Computed values

*BHI2 → *BHI + *I over Mo(111) was studied in harmonic transition-state theory on RPBE//rev-vdW-DF2 (remark: the saddle is mainly another motion than the bond's breaking; a reactant or product has no intact minimum; further bonds break past the saddle), where its log₁₀ of the forward rate constant kf (s⁻¹) at 200 °C equals 12.0, its log₁₀ of the forward rate constant kf (s⁻¹) at 300 °C equals 12.1, its log₁₀ of the forward rate constant kf (s⁻¹) at 400 °C equals 12.1 and its log10 of the fraction of gas-phase collisions with the surface that lead to reaction at 300 °C equals -2.5.

Within HSE06, Nb on Al's site in Al7BN8 (Cm) (an ordered alloy, on the 4b site with 4 N neighbours at a mean 1.90 Å, with the pure elements as reservoirs) (remark: a hybrid suits this metal reservoir poorly; not checked against measurements) is found to have a defect formation energy ΔHD,q (q = -2, EF = EV) of 12.15 eV.

the reaction Ni(CO)4* → Ni(CO)3* + CO* on Si-terminated NiSi2(111) precovered with 5.2 CH3 per nm² (1.15 nm² cell) was studied in optB88-vdW//rev-vdW-DF2 (remark: the same calculation in rev-vdW-DF2 missed its lab check on clean surfaces' barriers; any barrier to entering the layer is left out), where its transition-state energy relative to the gas-phase reactant equals 0.15 eV.

Within PBE0-D3(BJ) on r2SCAN+rVV10 geometries, the reaction Si-O + NH3 → Si-NH2 + H-O of one molecule with one Si-O bond in low-density a-SiO2 (one representative site, d(Si–O) = 1.61 Å, ∠Si–O–Si = 146°, attacked Si bound to 4 O, leaving O to 2 Si) (remark: barely checked against measurements; the glass is a bond-switching model; probably about 0.2 eV too low, to judge by coupled cluster on molecules) is found to have an energy of the activated complex relative to the free gas and the bare glass of 1.69 eV.

Within RPBE//rev-vdW-DF2, CH3 adsorbed on Ir(111) precovered with 1.9 acac per nm² (1.61 nm² cell, acac: acetylacetonate) (remark: the same calculation in rev-vdW-DF2 missed its lab check on clean surfaces; the clean surface's cell may differ in width) is found to have a change in E_ads with respect to the pristine surface (positive = less strongly bound) of -0.04 eV.

Ru_{Ti} in rutile TiO2 (No. 136) (charge +3, spin 1/2, about Cs symmetry, nucleus: O with 3 Ti at 1.93 to 2.03 Å, 3.56 Å from the atom with the most spin, mean of 2 alike) was studied in PBEsol on HSE06 geometries, where its isotropic ¹⁷O HFCC equals -1.02 MHz, its uniaxial hyperfine constant b of the oxygen-17 nucleus (A∥ = a + 2b) equals -2.35 MHz, its oxygen-17 quadrupole coupling constant (QCC) equals -1.16 MHz and its site spin magnetisation (Voronoi-cell integration) equals 0.014 electrons.

Within PBEsol ΔSCF on r2SCAN+rVV10 geometries, a surface Ga atom (bonded to 3 O, and to O of the adsorbate; 1.5 Å below the adsorbate-free surface's top heavy atom) beside the adsorbed product of the step O-SnBr3* + H2O → O-SnBr2(OH)* + HBr (earlier: SnBr4 binds at O-H and loses Br as HBr) on amorphous InGaZnO4 surface with OH at an areal density of 6.9 nm⁻² (at a coverage of 0.86/nm²) (remark: its lab check passed, but had no case like this; one small patch, and a learned potential made the glass; the surface is metastable, as it has a lower form; its calibration, in a metal, may not carry over; the product may have lower forms) is found to have a Ga 2p3/2 binding energy (referenced to the vacuum level of the adsorbate-free surface, calibrated to one measured line) of 1122.25 eV.

Within optB88-vdW//rev-vdW-DF2, the reaction AlH(CH3)2I* → AlH(CH3)I* + CH3* on Al/Cu-terminated η2-CuAl(001) (axes b < c < a) (remark: the same calculation in rev-vdW-DF2 missed its lab check; the saddle is mainly another motion than the bond's breaking) is found to have a reaction barrier measured from the adsorbed reactant of 0.82 eV.

An O atom (in C4H13N2OZr; bonded to H and Zr; accepting an H bond from O) of the adsorbed product of the step O-Zr(NMe2)3* + H2O → O-Zr(NMe2)2(OH)* + HNMe2 (earlier: Zr(NMe2)4 binds at O-H and loses NMe2 as HNMe2) on La2O3(0001) (hexagonal, hydroxylated, 10.0 OH/nm²) (at a coverage of 0.83/nm²) was studied in PBEsol ΔSCF on r2SCAN+rVV10 geometries (remark: its lab check passed, but had no case like this; one of several forms of this termination; the surface is metastable, as it has a lower form; the product may have lower forms; a little less sure, as it converged slowly), where its O 1s binding energy (referenced to the vacuum level of the adsorbate-free surface, calibrated to one measured line) equals 534.33 eV.

A Ga atom (bonded to 4 O; 2.74 Å from the defect) at interstitial H (charge -1; as H on metal; nearest metals Ga at 1.5 Å, Zn at 2.2 Å, Ga at 2.7 Å, Ga at 3.0 Å and Ga at 3.3 Å) in amorphous Ga-Zn oxide (Ga:Zn = 5:1) was studied in r²SCAN (remark: not checked against measurements; a learned potential made the glass; usually not the lowest form at this charge; includes a lasting rearrangement of the glass; without the cell's charged background, about 0.2 eV higher per unit of positive charge; with the core hole its sign may differ), where its initial-state Ga 1s core-level binding energy shift relative to the Ga average in the defect-free film equals -0.46 eV and its initial-state gallium 1s core-electron binding energy minus that of the same atom without the defect equals -0.41 eV.

Within optB88-vdW on rev-vdW-DF2 geometries, an ordered monolayer of the phosphonic acid C4H11O3P (R-PO(OH)2 → RPO3H* + ½ H2, R = butyl) on bare Al(111) (4.15 molecules per nm², 2 per cell) (remark: this kind of calculation missed its lab check; such changes were mostly too negative; noisy by about 0.05 eV; a thicker slab binds a little more weakly) is found to have a coating-induced work function change of -1.73 eV.

reconstructed clean C54-TiSi2(001) after adsorption of 0.6 I per nm² (1.57 nm² surface cell) was studied in r2SCAN+rVV10 (remark: from a provisional projection), where its average I–Ti ICOHP of added I bonded to 2 Ti equals -1.90 eV and its mean BO(I–Ti) by ICOBI, added I bonded to 2 Ti equals 0.41.

Within RPBE//rev-vdW-DF2, CH3CNHCH3 on Co/Si-terminated CoSi2(110) (remark: the same calculation in rev-vdW-DF2 missed its lab check) is found to have a formation energy E_f with respect to gaseous CH4, NH3 and H2 of 3.60 eV.

Si(OEt)4 adsorbed on bare β-Si3N4(0001) (0.67 intact molecules per nm²) was studied in HSE06-D3//r2SCAN+rVV10 (remark: not checked against measurements; partly dissociated, with a bond stretched by over 18%; the surface is metastable, as it has a lower form), where its adsorption energy, defined as E(adsorbate/surface) − E(surface) − E(free adsorbate) equals -5.73 eV.

SiH2CH3 adsorbed on the mixed cobalt/silicon-terminated (100) face of CoSi already covered with 6.8 CH3 species per square nanometer (surface cell area 1.17 nm²) was studied in rev-vdW-DF2 (remark: the layer rearranges into a higher form than its reference, and a lower one may exist), where its closest Si(ads)–Co(surf) contact equals 2.28 Å, its shortest bond between an Si atom of the adsorbate and an Si atom of the surface equals 2.71 Å, its closest H(ads)–Co(surf) contact equals 1.57 Å, its adsorbate C–H bond length equals 1.10 Å, its adsorbate C–Si bond length equals 1.90 Å and its largest Si-H bond length inside the adsorbate equals 1.72 Å.

Within PBEsol, the band of the antisymmetric C-H stretch of CH3 bonded to O (the higher in wavenumber of 2 such; 2 modes per cell) at the reacting site after the step Si-H* + Si(nPr)(OMe)3 → Si-Si(nPr)(OMe)2* + MeOH on (2×1)-reconstructed Si(100) surface with each dimer atom capped by a single H (cell area 1.2 nm²) (remark: not checked against measurements; the product may have lower forms) is found to have an out-of-plane IR intensity per cell of 1.6 km/mol.

PtSSe on ZrS2 with the Se plane at the interface (Se-Pt-S upward), AbC CbA stacking (stacking notation starts at the bottom, capitals mark anions, common in-plane lattice imposed on the layers) was studied in rev-vdW-DF2 (remark: not checked against measurements; sensitive to the choice of valence shells), where its relative stacking energy (AbC AcB set to zero) equals 75.53 meV per unit cell and its interlayer gap Δz between the interfacial atomic planes equals 3.556 Å.

Within r²SCAN, the V_{P}–H_{i} pair in GaP (charge 0, C2v symmetry, local vibrational mode: the 3rd highest of 3, a bend or wag of H across its bonds to Ga and Ga) (remark: the cell may be too small; may depend on the cell's size and k-points) is found to have a harmonic wavenumber ν̃ of 712 1/cm and a harmonic LVM frequency ω after D-for-H substitution at the defect of 510 1/cm.

Within r2SCAN molecular dynamics, the recoil ejection of HfF from the surface of fluorinated monoclinic HfO2(-111), with 18.3 F per nm² (kick along the outward normal to the group HfF as a whole with ligands that it shared with its neighbours, which has 4 Hf-O, 3 Hf-F and 1 F-Hf bonds to the surface and whose Hf lies 2.72 Å below the highest atom, 1.31 nm² cell at 0 K, one trajectory after a recoil of 22.25 eV, the departing fragment being the kicked atoms with any ligands that hung on them, less any that have broken away) (remark: may be off, as the trajectory didn't conserve energy well) is found to have a fragment magnetic moment from atomic-sphere integration, t = 96.21 fs of 0.00 μ_B, a fragment magnetic moment from atomic-sphere integration, t = 115.67 fs of 0.00 μ_B, a fragment magnetic moment from atomic-sphere integration, t = 138.61 fs of 0.00 μ_B, a fragment magnetic moment from atomic-sphere integration, t = 165.76 fs of 0.00 μ_B, a fragment magnetic moment from atomic-sphere integration, t = 195.29 fs of 0.00 μ_B and a fragment magnetic moment from atomic-sphere integration, t = 220.39 fs of 0.00 μ_B.

The C_{O}–Cl_{O} pair in corundum (Al2O3) (charge 0, spin 1/2, about C1 symmetry, nucleus: Al with 5 O at 1.78 to 2.03 Å and 1 Cl at 2.28 Å, 4.86 Å from the atom with the most spin) was studied in DD-PBE0 on HSE06 geometries (remark: the isotropic part lacks core polarization), where its a_iso(²⁷Al) equals 19.1 MHz and its ²⁷Al anisotropic hyperfine constant b (A∥ = a + 2b) equals 2.06 MHz.

Rh/β-Mo2N(001) (single adatom, clean surface) was studied in rev-vdW-DF2 (remark: the same calculation in r2SCAN+rVV10 missed its lab check on metal adatoms), where its adatom binding energy relative to the free atom (negative = bound) equals -5.606 eV.

Within r²SCAN, a Si vacancy with 2 added H near the amorphous SiO2/amorphous InGaZnO4 interface (depth in a-SiO2 = 1.8 Å, relative to interface 1) (remark: one site in one model; includes a wider rearrangement of the stack; an unsure charge correction; not checked against measurements) is found to have an Eb (positive = bound) vs. 2 isolated interstitial H atoms 4.1 Å into a-SiO2, EF at the CBM of a-InGaZnO4 of 4.72 eV.

an O vacancy near the interface of orthorhombic HfO2(100) on amorphous Al2O3 (at a depth of 4.2 Å in amorphous Al2O3 from interface 1, 3-fold coordinated by Al) was studied in HISS (remark: one site in one model; shallow levels aren't counted; a lower structure may be missing), where its preferred charge state with EF at the top of the valence band of orthorhombic HfO2 equals 2 e and its stable charge state with the Fermi level at the CBM of orthorhombic HfO2 equals 0.00 e.

Within r2SCAN-D4//ωB97X-D3(BJ), the gas-phase ligand exchange Pt(CH3)2(CO)2 + SiH3N(CH3)2 → Pt(N(CH3)2)(CH3)(CO)2 + SiH3CH3 (remark: not checked against measurements) is found to have a 298 K activation enthalpy for the singlet channel measured from the separated-reactant asymptote of 172.4 kJ/mol.

Within r2SCAN molecular dynamics, the recoil ejection of H from the surface of Ge(100)-(2×1), with one H on each dimer atom (kick along the outward normal to the H atom, which has 1 H-Ge bond to the surface and is outermost, 1.28 nm² cell at 0 K, one trajectory after a recoil of 3.311 eV) is found to have a peak restoring force on H of 2.62 eV/Å, a vertical distance risen by H at the point of strongest force of 0.53 Å, a polar ejection angle θ as the H clears the surface of 26 deg, a surface-parallel component of the H kinetic energy at escape of 0.04 eV, a lattice kinetic energy as the departing H atom clears the slab of 0.02 eV and a max. displacement in the slab as the H gets clear of 0.03 Å.

A Ga atom (bonded to 4 O at 1.84 to 1.90 Å) in non-crystalline In-Ga oxide of metal composition In:Ga = 1:5 (pristine, quenched model 6) was studied in r2SCAN with semicore states (remark: such values missed their lab check; a learned potential made the glass), where its ⁷¹Ga quadrupolar coupling constant C_Q equals 18.0 MHz.

An O atom (bonded to 3 In and 1 Zn; 3.46 Å from the defect) at an O vacancy (charge 0; the missing O was bonded to 4 In; nearest metals In at 1.8 Å, In at 2.0 Å, In at 2.4 Å, In at 2.7 Å and In at 3.9 Å) in amorphous In-Ga-Zn-O (In:Ga:Zn = 10:1:1) was studied in HSE06 on r2SCAN geometries (remark: such values missed their lab check; a learned potential made the glass), where its C_Q(¹⁷O) equals 4.99 MHz.

a-In-Si-Zn-O (In:Si:Zn = 3:1:2) containing an H_i defect (145-atom model no. 5, EF = E_CBM, chemical potential from ½H2) was studied in r²SCAN (remark: a learned potential made the glass; the activation energy is too high, to judge by measurements on In-Ga-Zn oxides), where its E_f + Em (lowest formation energy, long-range migration barrier), q = +1 equals -0.05 eV.

Re_{Ta} in TaSi2 (No. 180) was studied in PBEsol on r2SCAN geometries (remark: not checked against measurements), where its defect formation energy of dissolved Re, chemical potentials fixed by bulk Re and bulk Ta equals 0.80 eV.

an Co atom dissolved interstitially in amorphous Hf2Si2O5N2 (charge state +2, averaged over cells) was studied in r2SCAN+rVV10 on r2SCAN geometries (remark: not checked against measurements; a learned potential made the glass), where its energy barrier to migrate 10 Å from the most stable site equals 2.35 eV.

An O atom (bonded to 2 Ga and 1 Zn; 2.94 Å from the defect) at an O vacancy (charge 0; the missing O was bonded to 1 Ga and 3 Zn; nearest metals Zn at 1.6 Å, Ga at 1.6 Å, Zn at 1.8 Å, Ga at 3.0 Å and Zn at 3.0 Å) in non-crystalline Ga-Zn oxide of metal composition Ga:Zn = 1:1 was studied in r²SCAN (remark: such values missed their lab check; a learned potential made the glass), where its C_Q(¹⁷O) equals 5.65 MHz and its ηQ equals 0.88.

A Ga atom (bonded to 5 O; 3.90 Å from the defect) at an O vacancy holding one H (charge -1; as H on metal; the missing O was bonded to 2 In and 1 Ga; nearest metals Ga at 1.9 Å, In at 2.1 Å, In at 2.3 Å, In at 3.2 Å and Ga at 3.3 Å) in non-crystalline In-Ga oxide of metal composition In:Ga = 2:1 was studied in r²SCAN (remark: not checked against measurements; a learned potential made the glass; metals trap two of the electrons, and in HSE06 such forms are almost never as stable as charge +1; without the cell's charged background, about 0.2 eV higher per unit of positive charge; with the core hole its sign may differ), where its initial-state Ga 1s core-level binding energy shift relative to the Ga average in the defect-free film equals 0.01 eV and its initial-state gallium 1s core-electron binding energy minus that of the same atom without the defect equals 0.35 eV.